Simulation summary

| Crystal | Case | Theory | Remark | Solute binding energy relative to a substitutional site in bulk Cu, negative if bound [eV] |
|---|---|---|---|---|
| Ag at the Σ7 twist grain boundary on the (111) plane of fcc Cu | substituting on the most compressed Cu site, one solute atom per 1.16 nm² | r2SCAN | this method missed its lab check | 0.00 |